First-principles data

formula; symmetry; system; method; relative DMFT spectral weight of the magnetic ions at the poorer gap edge (taken as 0 for no gap or a gap set by a wide band) [%]
FeNi4Ga6; Immm; double counting: fixed, bands: pbesol, kelvin: 600; PBEsol+DMFT at 600 K with a fixed double counting; 0.00
Fe3H; P4/nmm; double counting: fixed, kelvin: 600; PBEsol+DMFT at 600 K with a fixed double counting; 0.00